| Formula | Symmetry | Functional | Ratio of absorption cross-section to particle volume for a small sphere suspended in water at wavelengths of 400 to 700 nm [μm²/μm³] | Ratio of absorption cross-section to particle volume for a small sphere suspended in water at wavelengths of 700 to 1350 nm [μm²/μm³] |
|---|---|---|---|---|
| Ti2PtAuAl2 | P-6m2 | r2SCAN | 17 | 5.1 |